Calculated properties

Within HISS, N substituting for O, with F added, near the a-SiO2/a-InGaZnO4 interface (in the amorphous InGaZnO4, 6.5 Å away from interface 1) (remark: one site in one model; shallow levels aren't counted; includes a wider rearrangement of the stack; its depth differs with its charge) is found to have a stable defect charge at EF − EV = 0, with EV that of a-InGaZnO4 of 6 e and a stable charge state with the Fermi level at the conduction band minimum of a-InGaZnO4 of -2 e.
Within HISS, Cu_Ga defect near the interface between amorphous HfO2 and the amorphous InGaZnO4 beneath it (in the amorphous InGaZnO4, 3.1 Å away from interface 1) (remark: one site in one model; shallow levels aren't counted) is found to have a stable defect charge at EF − EV = 0, with EV that of a-InGaZnO4 of 0.00 e and a stable charge state with the Fermi level at the conduction band minimum of a-InGaZnO4 of -1 e.
Within TASK, Zn on Al's site near the interface of amorphous Al2O3 on amorphous InGaZnO4 (4.9 Å into the amorphous Al2O3 from interface 2, at a site bonded to 5 O) (remark: one site in one model; shallow levels aren't counted) is found to have a stable defect charge at EF − EV = 0, with EV that of a-InGaZnO4 of 0.00 e and a stable charge state with the Fermi level at the conduction band minimum of a-InGaZnO4 of -1 e.